First-principles data

formula	space group	theory	calculated bandgap energy [eV]	experiment
B	Pnnm	HSE06	2.2	band gap 2.1 eV (γ (orthorhombic))
As2Na3O14Sb3	P2_1/c	HSE06	3.6	-
BiCl6Na3	R-3	r2SCAN+rVV10	4.4	-
Ag5Ba2Mg5	Pmmm	r2SCAN	0.0	-
W3MoTe2Se6	P-6m2	GW (G0W0 from r2SCAN)	1.1	-
C16H16O6	P-1	HSE06	3.8	-
Cs3F7Mn	P4/mbm	r2SCAN+U	2.6	-
Bi2Ni4Sb2Zr3	I-42m	HSE06	0.8	-
C20H26N4O6	P-1	HSE06	4.3	-
RaGeN2	Cmce	HSE06	3.1	-
UNb2O7	Cmcm	HSE06	1.4	-
Ba2Bi2Ge	P2_1/c	HSE06	0.4	-
Ni2O15V8	C2/c	r2SCAN+U	0.0	-
CaGa2N4Si	I-42m	HSE06	3.1	-
Cl6Rb3U	P2_1/c	HSE06	3.0	-
LuRbS3Zn	Cmcm	HSE06	3.7	-
HfLi4O6V	C2	HSE06	3.1	-
La2NNiSn	P2_1/m	r2SCAN	0.0	-
B2BaGa2O7	Cmcm	GW (G0W0 from r2SCAN)	7.1	-
NaP2S6Yb	P-1	HSE06	0.8	-
Au3PtSc4	Pmm2	r2SCAN	0.0	-
RbK2NaBr4	Cmcm	HSE06	5.2	-
NiPt12Zn3	P4/mmm	r2SCAN	0.0	-
calcium metavanadate	C2/c	HSE06	4.7	-